| compound | space group | system | method | remark | result |
|---|---|---|---|---|---|
| α-CaF2 | - | interstitial arsenic | DFT-r2SCAN | the guest may have taken a host atom's site; this charge state isn't settled | Bader charge on As for defect charge state q = -3 -1.96 e |
| MgZnSe2 | P-4m2 | As on Se's site, an ordered alloy | r2SCAN+rVV10 | - | Bader charge on As for defect charge state q = +4 0.27 e; Bader charge on As for defect charge state q = +2 -0.47 e; Bader charge on As for defect charge state q = 0 -1.09 e; Bader charge on As for defect charge state q = -1 -1.49 e |